DFT results

crystal	space group	system	method	remark	result
Ir5Ni	P4/mmm	-	DFT-LDA	-	DOS near E_F (about ±0.2 eV) 1.072 states/eV per atom
HgInTeI	P3m1	+1.6% biaxial strain in the (0001) plane, other dimensions held	HSE06+D3	-	effective mass of electrons 0.14 m_0
orthorhombic CeNiAlGa3	Cmcm, orthorhombic	-	GGA-PBEsol	-	volume 17 Å^3/atom
trigonal Pb3Au2Hg2Sb4	P-3m1, trigonal	with the lattice vectors of Ca3Au2Hg2Sb4	DFT-LDA	doubtful: the average over energy may be far from the value at the Fermi level itself, and can even change the other way	DOS near E_F (about ±0.4 eV) 0.325 states/eV per atom
orthorhombic MgCd3Te4	Pmm2, orthorhombic	-	vdW-DF-C09	doubtful: it includes the strain energy of another functional's geometry	total energy with respect to the I-42m-ordered phase -0.383 meV per atom
tetragonal RuFeCoGa	P-42m, tetragonal	-	r²SCAN	-	DOS near E_F (about ±0.4 eV) 0.616 states/eV per atom; spin polarisation near the Fermi level -11.41 %; largest atomic spin magnetic moment 3.017 μ_B; total energy with respect to the F-43m-ordered phase -2.617 meV per atom
triclinic C6H6In2F2O4	P-1, triclinic	-	HSE06+D3	-	volume 11 Å^3/atom
trigonal BaCdIrZn6	P3m1, trigonal	-	PET-OMat-S (machine-learned potential)	-	formation energy per atom 0.0 eV atom⁻¹